r2SCAN meta-GGA run on V₈N [P4₂/mnm, no. 136], (100) face, film thickness 12.9 Å finished: density of states within about 0.2 eV of the Fermi level = 1.042 states/eV per atom